First-principles data

monoclinic CdC6O4Cl2·3H2O (010) [C2/c, no. 15] (terminated by 2 H, with a half layer of O4H4 and 2 Cl beneath) was studied in r2SCAN+rVV10, where its outer atoms move out from slab middle (H) equals -0.64 Å.
Within r2SCAN meta-GGA, orthorhombic intermetallic V3Sn (110) [Cmcm, no. 63] (Sn-terminated, with V beneath) is found to have an outer atoms move out from slab middle (Sn) of 0.10 Å.
The (110) facet of tetragonal silver manganese oxide (AgMn4O8) [I4/m, no. 87] (terminated by a half layer of Ag, with O beneath) was studied in r2SCAN meta-GGA, where its outer atoms move out from slab middle (Ag) equals -0.40 Å.
The (101) surface of CsSr2Nb3O10 [P4/mmm] (ending in half a plane of O over O and Sr) was studied in r2SCAN meta-GGA, where its outer atoms move out from slab middle (O) equals -0.09 Å.
Within r2SCAN meta-GGA, the (100) surface of Ba3IrO5 [Immm] (ending in Ba3IrO5 over Ba3IrO5) is found to have an outer atoms move out from slab middle (Ir) of 0.07 Å.
The (0001) facet of trigonal yttrium aluminum silicide (YAlSi2) [P-3m1, no. 164] (Al-terminated, with Si beneath) was studied in r2SCAN meta-GGA, where its outer atoms move out from slab middle (Al) equals -0.16 Å.
The (01-12) facet of trigonal barium nickel tantalate (Ba3NiTa2O9) [P-3m1, no. 164] (terminated by a half layer of O, with Ba beneath) was studied in r2SCAN+U, where its outer atoms move out from slab middle (O) equals 0.40 Å.
Within r2SCAN+rVV10, the (11-21) surface of YbCd2Sb2 [P-3m1] (ending in Cd over Sb) is found to have an outer atoms move out from slab middle (Cd) of -0.51 Å.
Within r2SCAN meta-GGA, layered hexagonal MgMoN2 (10-10) (terminated by Mo (out of MoN2), with 2 N (out of MoN2) and 2 Mg beneath) is found to have an outer atoms move out from slab middle (Mo) of -0.15 Å.
Within r2SCAN meta-GGA, tetragonal intermetallic YRh4ZnIn2 (001) [P4/mmm, no. 123] (terminated by a half layer of ZnIn, with 2 Rh beneath) is found to have an outer atoms move out from slab middle (Zn) of -0.38 Å and an outer atoms move out from slab middle (In) of 0.01 Å.
The (100) facet of tetragonal rubidium tin telluride (Rb2SnTe5) [I4/mcm, no. 140] (terminated by 2 Te, with Rb2SnTe beneath) was studied in r2SCAN+rVV10, where its outer atoms move out from slab middle (Te) equals 0.06 Å.
The (001) facet of tetragonal tetrapalladium sulfide (Pd4S) [P-421c, no. 114] (terminated by a half layer of S, with 2 Pd beneath) was studied in r2SCAN meta-GGA, where its outer atoms move out from slab middle (S) equals -0.15 Å.
Within r2SCAN meta-GGA, hexagonal intermetallic SrPd3Al2 (10-10) [P6/mmm, no. 191] (terminated by a half layer of SrPd, with Al beneath) is found to have an outer atoms move out from slab middle (Sr) of -0.20 Å and an outer atoms move out from slab middle (Pd) of -0.14 Å.
Within r2SCAN meta-GGA, trigonal intermetallic RhCu2 (0001) [P-3m1, no. 164] (Cu-terminated, with Rh beneath) is found to have an outer atoms move out from slab middle (Cu) of -0.02 Å.
Within r2SCAN meta-GGA, the (20-1) facet of monoclinic silver copper fluoride (AgCu3F6) [C2/m, no. 12] (terminated by 2 F, with F, pattern: 2 of 2 that end so beneath) is found to have an outer atoms move out from slab middle (F) of -0.47 Å.
The (110) facet of cubic zinc scandium selenide (ZnSc2Se4) [Fd-3m, no. 227] (terminated by a half layer of ScSe2, with ZnScSe2 beneath) was studied in r2SCAN meta-GGA, where its outer atoms move out from slab middle (Sc) equals -0.36 Å.
The (11-20) facet of hexagonal gadolinium indate (GdInO3) [P63cm, no. 185] (O-terminated, with 2 O, 3 In, 2 O, O and Gd6O6 beneath) was studied in r2SCAN meta-GGA, where its outer atoms move out from slab middle (O) equals -0.05 Å.
tetragonal Al2GeTe (001) [I-42d, no. 122] (terminated by a half layer of Al, with GeTe beneath) was studied in r2SCAN+rVV10, where its outer atoms move out from slab middle (Al) equals -1.50 Å.
The (103) facet of tetragonal strontium manganese arsenide (SrMn2As2) [I4/mmm, no. 139] (Mn-terminated, with As beneath) was studied in r2SCAN meta-GGA, where its outer atoms move out from slab middle (Mn) equals -0.10 Å.
Within r2SCAN+U, manganese metagermanate ilmenite (0001) (Mn-terminated, with 3 O beneath) is found to have an outer atoms move out from slab middle (Mn) of -0.40 Å.
Within r2SCAN meta-GGA, C16 RhZr2 (101) (Zr-terminated, with Rh beneath) is found to have an outer atoms move out from slab middle (Zr) of -0.12 Å.
Within r2SCAN meta-GGA, orthorhombic intermetallic ScMn2 (110) [Cmcm, no. 63] (Sc2Mn-terminated, with 2 Mn beneath) is found to have an outer atoms move out from slab middle (Mn) of 0.07 Å and an outer atoms move out from slab middle (Sc) of -0.09 Å.
monoclinic AgF6O2SSb (010) [P21/c, no. 14] (terminated by O (out of SO), with F, O, S (out of SO), 2 F, Ag (out of AgSb), Sb (out of AgSb), 2 F, O (out of SO), F, F, F, O, S (out of SO) and 2 F beneath) was studied in r2SCAN meta-GGA, where its outer atoms move out from slab middle (O) equals 0.76 Å.
monoclinic La6S3Se2Si (11-2) [C2/m, no. 12] (La6S3Se2Si-terminated, with La6S3Se2Si beneath) was studied in r2SCAN+rVV10, where its outer atoms move out from slab middle (La) equals -0.15 Å, its outer atoms move out from slab middle (Se) equals 0.11 Å, its outer atoms move out from slab middle (S) equals 0.04 Å and its outer atoms move out from slab middle (Si) equals 0.06 Å.